hybrid DFT (HSE06) predicts that a (001)-oriented C22H20CuN4O6 surface (P-1, no. 2) (outermost layer H (out of CH), subsurface O, H, CN (out of C2N), C, H, C, C (out of C2N), H, C (out of CH) and H, from the bulk band edges) has an ionization potential of 7.6 eV.
DFT (r2SCAN) gives the (101) surface of Ga2SbP (I-42d) (ending in Ga over P, from the bulk band edges) an ionization potential of 5.2 eV.
DFT (r2SCAN) gives a (001)-oriented Ba2N8Si5 surface (Pmn2_1, no. 31) (outermost layer Si, subsurface Ba, from the bulk band edges) an ionization potential of 3.5 eV.
hybrid DFT (HSE06) gives a (001)-oriented Gd11O24Y5 surface (C2, no. 5) (outermost layer GdO2, subsurface O, 2 Y, O, GdO2, GdO3 and GdY, from the bulk band edges) an ionization potential of 5.8 eV.
r2SCAN+rVV10 predicts that a (001)-oriented Cd3Se2Te surface (Fdd2, no. 43) (outermost layer half a layer of Cd, subsurface TeSe2, from the bulk band edges) has an ionization potential of 5.5 eV.
DFT (r2SCAN) gives the (001) surface of SnGe2Si (I-42d) (ending in half a plane of Ge over SnSi, from the bulk band edges) an ionization potential of 4.6 eV.
hybrid DFT (HSE06) gives the (10-11) surface of CaGa2As2 (R-3m) (ending in Ga over As, from the bulk band edges) an ionization potential of 3.3 eV.
hybrid DFT (HSE06) gives a (100)-oriented K2NaO3Tl surface (P2_1/c, no. 14) (outermost layer K, subsurface Na, from the bulk band edges) an ionization potential of 4.0 eV.
r2SCAN+U predicts that a (110)-oriented columbite-type Nb2NiO6 surface (outermost layer O, subsurface O and NiNb, from the bulk band edges) has an ionization potential of 6.9 eV.
hybrid DFT (HSE06) predicts that a (100)-oriented F7H8N2Pa surface (P2_1/c, no. 14) (outermost layer half a layer of H2F2, subsurface H, from the bulk band edges) has an ionization potential of 9.5 eV.
DFT (r2SCAN) predicts that a (100)-oriented GaNiTa surface (F-43m, no. 216) (outermost layer TaGa, subsurface Ni, from the bulk band edges) has an ionization potential of 4.7 eV.
r2SCAN+rVV10 predicts that a (20-1)-oriented Ag2CdGeSe2Te2 surface (C2, no. 5) (outermost layer Te, subsurface Ge, from the bulk band edges) has an ionization potential of 5.4 eV.
hybrid DFT (HSE06) gives a (110)-oriented FeNi2O12P3Sr surface (Imma, no. 74) (outermost layer half a layer of Fe, subsurface O, from the bulk band edges) an ionization potential of 7.5 eV.
hybrid DFT (HSE06) gives a (110)-oriented Ba2O6TiV surface (I4/mmm, no. 139) (outermost layer TiVO4, subsurface Ba2O2, from the bulk band edges) an ionization potential of 6.9 eV.
hybrid DFT (HSE06) predicts that a (100)-oriented ZrCuSiAs-type AsLaMnO surface (outermost layer AsLaMnO, subsurface AsLaMnO, from the bulk band edges) has an ionization potential of 4.0 eV.
DFT (r2SCAN) gives the (001) surface of Y2HfO5 (Cmcm) (ending in Y over O, from the bulk band edges) an ionization potential of 4.5 eV.